DFT results

crystal  symmetry  method  mean electron effective mass [m_e]
Zr2CaSO8  Cmmm, no. 65  DFT-PBEsol  0.91